LiH3S2 (C2/m) by LDA (remark: doubtful: it includes the strain energy of another functional's geometry) => E_form -0.55 eV atom⁻¹
Mg2Sc2Cu3Zn (P-4m2) by SG4 => average DOS within approximately ±0.2 eV of the Fermi level 0.633 states/eV per atom
monoclinic SrCa5P3At3 (Cm, #8), at p = 1.5 GPa by rev-vdW-DF2 => computed band gap 1.61 eV
orthorhombic AuGe2SiP4 (Fmm2, #42) by GGA-PBEsol => atomic volume 20.1 A^3/atom
cubic Cd6HfO8 (Fm-3m, #225) by MACE-MPA-0 (machine-learned potential) => atomic volume 14.4 A^3/atom
TiIrCoGe (I-4m2) by r²SCAN => E_form -0.54 eV atom⁻¹
CaCu2C2 (Fddd) by LDA (remark: doubtful: it includes the strain energy of another functional's geometry) => E_form 0.62 eV atom⁻¹
trigonal Mn2AlSi2 (P-3m1, #164) by HSE06 (remark: not the ground state) => lowest optical phonon frequency at Γ (imaginary shown as negative) 70.43 cm^-1